First-principles data

the reaction Mo(N(CH3)2)3* → Mo(N(CH3)2)2* + N(CH3)2* on Mo/Si-terminated tetragonal MoSi2(110) was studied in r2SCAN+rVV10//rev-vdW-DF2 (remark: the same calculation in rev-vdW-DF2 missed its lab check), where its intrinsic activation energy of the surface step, from the adsorbed reactant equals 0.96 eV. A free-standing (110) slab, 1.17 nm thick, of cubic Nb [Im-3m, No. 229] (5 atomic planes, ordered array of 6.4 O adatoms per nm² on the upper surface, at 300 K, current flow in the [1-1-1] direction) was studied in RPBE on rescaled r2SCAN geometries (remark: not checked against measurements), where its ballistic-limit G/W (chemical potential shift Δμ = -0.2 eV) equals 16.2 G₀/nm, its ballistic-limit G/W (chemical potential shift Δμ = -0.1 eV) equals 16.0 G₀/nm, its ballistic-limit G/W (chemical potential shift Δμ = +0.1 eV) equals 15.0 G₀/nm and its ballistic-limit G/W (chemical potential shift Δμ = +0.2 eV) equals 15.0 G₀/nm. a wurtzite Ga0.67Sc0.33N(0001) capacitor with Ti-terminated TiB2(0001) electrodes under short-circuit boundary conditions (8 cation layers, ordered alloy with the minority cation in zigzag chains, AlB2-structure TiB2 electrodes strained to the film's in-plane lattice, single domain) was studied in spin-polarized r2SCAN+rVV10 on geometries relaxed without spin (remark: the same calculation in HSE06 missed its lab check; the electrode is strained by up to 5.3%; an interface reacted; rough, as the potential in the film isn't linear), where its EC − EF at the interface that the polarisation points away from equals 0.85 eV, its electron barrier height for polarization directed toward the interface equals 1.25 eV, its hole barrier height for polarization directed away from the interface equals 2.58 eV and its EF − EV at the interface that the polarisation points towards equals 2.19 eV. Within r2SCAN+rVV10 + harmonic transition-state theory on rescaled rev-vdW-DF2 geometries and vibrations, outward diffusion of S at the Ta(110) surface (1.6 S atoms/nm², from its most stable site up to 2.15 Å deep to that on the surface) (remark: not checked against measurements; a host atom moved far off its site; the saddle leads to a state with a displaced host atom) is found to have a lg(k/s⁻¹) at 200 °C of 9.8, a lg(k/s⁻¹) at 300 °C of 10.4 and a lg(k/s⁻¹) at 400 °C of 10.7. Within DD-PBE0, nitrogen incorporated in place of oxygen in an amorphous In-Zn-O network (In-to-Zn ratio of 1 to 5) (O site originally coordinated by two Zn (2.08, 2.08 Å) and two In (2.20, 2.31 Å), Fermi level at the CBM, relative to ½N2 and ½O2) (remark: a learned potential made the glass; not checked against measurements, and a related check on crystals missed; one site in one model; includes a lasting rearrangement of the glass) is found to have an energy of formation for charge state +1 of 5.40 eV. Within optB88-vdW//rev-vdW-DF2, the reaction Ru(dmbd)(CO)2* → Ru(dmbd)(CO)* + CO* on Al/Ru-terminated RuAl(110) (dmbd: 2,3-dimethylbutadiene) (remark: the same calculation in rev-vdW-DF2 missed its lab check) is found to have an intrinsic activation energy of the surface step, from the adsorbed reactant of 0.25 eV. An O atom (bonded to 2 Ga and 1 Zn; 2.97 Å from the defect) at interstitial H (charge -1; as H on metal; nearest metals Ga at 1.6 Å, Zn at 2.2 Å, Zn at 2.8 Å, Ga at 2.9 Å and Ga at 3.0 Å) in amorphous Ga-Zn oxide (Ga:Zn = 5:1) was studied in HSE06 on r2SCAN geometries (remark: such values missed their lab check; a learned potential made the glass; usually not the lowest form at this charge), where its ¹⁷O QCC (C_Q) equals 5.78 MHz. The vacancy–zirconium complex (VO–ZrHf) in monoclinic HfO2 [P21/c, No. 14] (charge +1, spin 1/2, on the O site with 3 Hf at a mean 2.08 Å, about C1 symmetry, nucleus: Hf with 7 O at 2.05 to 2.25 Å, 3.4 Å from the atom with the most spin) was studied in DD-PBE0 on HSE06 geometries (remark: the isotropic part lacks core polarization), where its Hf-177 isotropic HFCC equals 14.1 MHz and its ¹⁷⁷Hf anisotropic hyperfine parameter b (A∥ = a + 2b) equals 0.40 MHz. aqueous-phase Si–N bond scission by HF + H3O⁺ in the SiCN model cluster Si(OH)3-N(CH3)SiH3 (associative route in 1 M pre-associated etchant with 3 extra explicit solvent waters) was studied in LC-ωPBE-D3(BJ)/SMD//B3LYP-D4 (remark: this method missed its lab check; the change with temperature is unreliable; ωB97M-V's Si-N barriers are far below those from measured etch rates), where its log10 of the Eyring rate constant per bond (s⁻¹) at 80 °C and 1 M preassociated etchant equals 8.2. Within PBEsol, tungsten diffusing interstitially in argutite (GeO2) (path: the lowest for long-range travel along one line, charge +3) (remark: a rival form or path lies close; the supercell may bias an open shell's anisotropy; not checked against measurements) is found to have a lowest principal value of the migration dipole tensor, P_saddle − ⟨P_ground⟩ with the ground state averaged over its orientations (positive when it dilates the lattice) of -23.0 eV, an intermediate principal value of the saddle-point elastic dipole tensor relative to the orientation-averaged ground state (positive = expansive) of -12.4 eV and a ΔP_max, largest principal elastic dipole of the transition state after subtracting the orientation-averaged ground-state dipole (positive for dilatation of the crystal) of 14.6 eV. A Zn atom (bonded to 4 O; 3.73 Å from the defect) (the higher in coupling of 2 such) at interstitial H (charge -1; as H on metal; nearest metals Ga at 1.6 Å, In at 1.9 Å, Zn at 2.7 Å, Zn at 3.0 Å and Ga at 3.2 Å) in amorphous In-Ga-Zn oxide (In:Ga:Zn = 2:1:3) was studied in r2SCAN (remark: such values missed their lab check; a learned potential made the glass; usually not the lowest form at this charge), where its ⁶⁷Zn C_Q equals 23.5 MHz and its asymmetry parameter of the nuclear quadrupole interaction equals 0.31. lanthanum-doped HfO2 in the polar Pca2_1 phase, La on 6.25% of cation sites with compensating V_O on 1.56% of O sites (uniform cation-plane-crossing switching path through Pbcm (oxygen crosses), (111) film, ε_biax = 0%, one quasirandom Hf30La2O63 cell) was studied in r2SCAN (remark: not checked against measurements), where its polarisation switching barrier equals 164.4 meV per formula unit, its energy difference between the reversed and initial states at fixed dopant positions equals 6.2 meV per formula unit and its Psp (half the switching charge along c) equals 67.7 μC cm⁻². A Ga atom (bonded to 5 O; 3.34 Å from the defect) at interstitial H (charge -1; as a hydroxyl; nearest metals Zn at 2.2 Å, In at 2.4 Å, In at 2.6 Å, In at 2.8 Å and Ga at 3.3 Å) in a-InGaZnO (In:Ga:Zn = 2:3:1) was studied in HSE06 on r2SCAN geometries (remark: such values missed their lab check; a learned potential made the glass; metals trap two of the electrons, and in HSE06 such forms are almost never as stable as charge +1), where its ⁷¹Ga C_Q equals -17.4 MHz. Within RPBE//rev-vdW-DF2, (CH3)3CNH2(ads) on C6H6-precovered Mo(110) with a C6H6 areal density of 1.7 × 10^14 cm⁻² (supercell area of 1.75 nm²) (remark: the same calculation in rev-vdW-DF2 missed its lab check on clean surfaces; the clean surface's cell may differ in width) is found to have an adsorption energy relative to that on the clean surface (positive = destabilized) of 0.37 eV. Aluminum-site cadmium (CdAl) in cubic Mo3Al [Pm-3n, No. 223] (rich limits from the elemental reference phases or the onset of spontaneous vacancy formation, neglecting secondary compound phases) was studied in RPBE on r2SCAN geometries (remark: not checked against measurements), where its dissolution energy of Cd from bulk Cd (Mo-rich) equals 1.47 eV and its dissolution energy of Cd from bulk Cd (Al-rich) equals 2.40 eV. An O atom (bonded to 2 In and 2 Zn; 2.21 Å from the defect) at interstitial H (charge -1; as a hydroxyl; nearest metals Zn at 2.3 Å, In at 2.6 Å, In at 2.6 Å, Zn at 2.9 Å and In at 3.0 Å) in a-InGaZnO (In:Ga:Zn = 4:1:1) was studied in r2SCAN (remark: such values missed their lab check; a learned potential made the glass; it may ionize in a larger cell; metals trap two of the electrons, and in HSE06 such forms are almost never as stable as charge +1), where its ¹⁷O QCC (C_Q) equals 1.66 MHz and its asymmetry parameter of the nuclear quadrupole interaction equals 0.53. gaseous GaMe2Br (name: bromodimethylgallium) was studied in binary-encounter-Bethe (BEB) theory on G0W0 levels//ωB97X-D3(BJ) (remark: not checked against measurements), where its total electron-impact ionization cross section Q_ion(10 eV) equals 0.0158 Å², its total electron-impact ionization cross section Q_ion(12 eV) equals 0.784 Å², its total electron-impact ionization cross section Q_ion(15 eV) equals 2.50 Å², its total electron-impact ionization cross section Q_ion(20 eV) equals 5.89 Å², its total electron-impact ionization cross section Q_ion(30 eV) equals 10.2 Å² and its total electron-impact ionization cross section Q_ion(50 eV) equals 13.4 Å². Within HSE06, aluminum-site rhodium (RhAl) in alpha-Al2O3 (charge +2, spin 1, about C1 symmetry, nucleus: Al with 6 O at 1.81 to 2.03 Å, 2.88 Å from the atom with the most spin) is found to have an aluminum-27 nuclear quadrupole coupling eQV_zz/h of -3.24 MHz, a nuclear quadrupole coupling asymmetry η of 0.22, a net unpaired spin inside the atomic Voronoi polyhedron of 0.003 electrons, an integrated s spin density inside the atomic PAW sphere of 0.001 electrons and a p-orbital spin population in the atom's PAW sphere of 0.002 electrons. An O atom (bonded to 1 Ga and 2 Zn; 2.70 Å from the defect) at an O vacancy holding one H (charge -1; as H on metal; the missing O was bonded to 1 In and 2 Zn; nearest metals Zn at 1.6 Å, Zn at 1.8 Å, In at 1.8 Å, In at 2.8 Å and Zn at 2.8 Å) in a-InGaZnO (In:Ga:Zn = 1:1:4) was studied in LAK on r2SCAN geometries (remark: such values missed their lab check; a learned potential made the glass; metals trap two of the electrons, and in HSE06 such forms are almost never as stable as charge +1), where its ¹⁷O QCC (C_Q) equals 4.61 MHz. Within rev-vdW-DF2//r2SCAN+rVV10, NMe3 adsorbed on bare monoclinic ZrO2(-111) (intact molecule, surface coverage 0.75 nm^-2) is found to have an energy of adsorption, negative when adsorption is favorable of -1.26 eV. tantalum at the [1-10] tilt Σ3 (112) symmetric coincidence-site-lattice grain boundary in BCC W (preferred segregation site, areal solute density 1/0.74 nm⁻²) was studied in r2SCAN, where its r_min(Ta–W) measured from the solute equals 2.77 Å, its Bader charge of the Ta solute equals 0.83 e, its on-site moment of the Ta solute by Hirshfeld population analysis equals 0.00 Bohr magnetons and its V_Voronoi of the Ta solute equals 16.8 Å3. The band of the antisymmetric Si-O stretch of O bonded to two Si (one mode per cell) at the reacting site after the step O-H* + SiMe2(NMe2)2 → O-SiMe(NMe2)2* + CH4 on α-cristobalite SiO2(101) surface with 4.9 single silanol groups per nm² (1.6 nm² surface cell) was studied in rev-vdW-DF2 (remark: not checked against measurements; the product may have lower forms), where its absolute IR intensity A per cell (E-field perpendicular to the surface) equals 98 km/mol. Within r2SCAN+rVV10, the band of the rock of CH3 bonded to Al (the lower in wavenumber of 2 such; one mode per cell) at the reacting site after the step AlMe2* → AlMe* + Me* (earlier: AlMe3 monomer dissociates at its bond to Me) on amorphous InGaZnO4 with no adsorbates (1.2 nm² surface cell) (remark: one small patch, and a learned potential made the glass; the product may have lower forms) is found to have a contribution of the assigned motion to the band of 69 %. Within PBE0-D3(BJ) on r2SCAN+rVV10 geometries, the reaction Si-O + HBr → Si-Br + H-O of one molecule with one Si-O bond in amorphous SiO2 with one OH group per six Si atoms (Si36O75H6 model) (for cleavage of one 1.64 Å bond selected for a low transition-state energy, where the attacked Si has 4 O neighbors and the departing O has 2 Si neighbors, with an Si–O–Si angle of 125°) (remark: the same calculation in r2SCAN+rVV10 missed its lab check on reaction energies; the glass is a bond-switching model) is found to have a product-state energy with the free molecule plus empty glass as the zero of energy (negative = more stable) of 0.22 eV. Within r2SCAN-D4//ωB97X-D3(BJ), the reactant complex of the gas-phase abstraction Ru(CH2CHCHCH2)(PhEt) + F → Ru(cyclo[C(CHCH3)CHCHCHCHCH])(CH2CHCHCH2) + HF (doublet; PhEt: ethylbenzene) (remark: not checked against measurements) is found to have an enthalpy relative to the separated reactants at 298 K of -259.9 kJ mol⁻¹. anatase TiO2 (I41/amd) with H at 0.781% of the O positions and a dopant density of 4.6 × 10²⁰ /cm³ (periodic dopants in charge state q = 0, undoped lattice parameters from r2SCAN, w/o SOC) was studied in r2SCAN (remark: the same calculation in HSE06 missed its lab check), where its Drude effective mass of the dopant-free host with as many conduction electrons, modelled with rigid bands equals 0.771 m0 and its ħω_p (unscreened, undoped host in the RBA, equal electron density) equals 0.904 eV. Mg on Si's site next to Ti on Si's site in 4H-SiC [P63mc] (on the quasi-cubic site of Si and the quasi-cubic site of Si, net spin 1 μB at charge -1 and 0 μB at charge -2) was studied in HISS, where its generalised configuration coordinate offset ΔQ between the -1 and -2 charge states equals 0.85 amu^½ Å and its ΔR_max between charge states -1 and -2 equals 0.08 Å. Within r2SCAN, cubic BaF2 [Fm-3m, No. 225] (C1 (fluorite) structure, fully relaxed tensile deformation in the [100] direction) (remark: past the first instability in r2SCAN) is found to have a length of the most stretched F–F bond at 32.5% tensile strain of 4.104 Å, a length of the most stretched F–F bond at 35% tensile strain of 4.181 Å, a length of the most stretched F–F bond at 37.5% tensile strain of 4.259 Å, a length of the most stretched F–F bond at 40% tensile strain of 4.336 Å, a length of the most stretched F–F bond at 42.5% tensile strain of 4.414 Å and a length of the most stretched F–F bond at 45% tensile strain of 4.491 Å. Within RPBE//rev-vdW-DF2, the reaction NiCp(NO)* → Ni(NO)* + (Cp)* on Ni-terminated δ-Ni2Si(100) (axes b < a < c) precovered with 2.9 N(CH3)2 per nm² (supercell area of 1.05 nm²) (remark: the barrier may be too high, as the path starts above the reactants' lowest state; the layer rearranges into a higher form than its reference, and a lower one may exist; a lower path, on which other bonds change too, may exist) is found to have a transition-state energy referenced to the vapor-phase reactant of 1.41 eV and a transition-state destabilisation relative to the clean surface, both energies referenced to the gas (positive = less stable) of 1.75 eV. the gas-phase addition reaction of OsO4 with HF giving OsO3(OH)F was studied in transition-state theory with Eckart tunneling on ωB97M-V//ωB97X-D3(BJ) (remark: not checked against measurements; may be far slower at low pressure), where its log₁₀ of the second-order rate constant (cm³ molecule⁻¹ s⁻¹) in the infinite-pressure limit at 100 °C equals -24.7, its log₁₀ of the second-order rate constant (cm³ molecule⁻¹ s⁻¹) in the infinite-pressure limit at 200 °C equals -22.2, its log₁₀ of the second-order rate constant (cm³ molecule⁻¹ s⁻¹) in the infinite-pressure limit at 300 °C equals -20.4 and its log₁₀ of the second-order rate constant (cm³ molecule⁻¹ s⁻¹) in the infinite-pressure limit at 400 °C equals -19.2. Within r2SCAN+rVV10, the reaction AsH3(g) + H* → AsH2* + H2(g) (exchange with a surface group; the two bonds swap partners) at a surface Sn atom next to Ge on hydrogen-terminated Ge(001)-2×1 surface (2.56 nm² supercell) (remark: not checked against measurements) is found to have an activation energy from the adsorbed state of 1.45 eV, a ΔETS with reactants at infinite separation as reference of 1.26 eV, a reverse barrier from the adsorbed products of 1.97 eV and an overall activation energy, largest rise from any state to a later one, with desorption included of 1.45 eV. Within rev-vdW-DF2, solid Zr(C5H5)2(CH6B)Cl (CH6B has SMILES [BH3-]C) (molecular solid, P21/c, 8 f.u. per primitive cell) is found to have an average Zr–Cl bond length of 2.503 Å, an average Zr–C bond length of 2.513 Å, an average Zr–B bond length of 2.567 Å, a min. intermol. C-C dist. of 3.06 Å, a min. intermol. H-H dist. of 1.99 Å and a nearest B–H distance between neighboring molecules of 2.73 Å.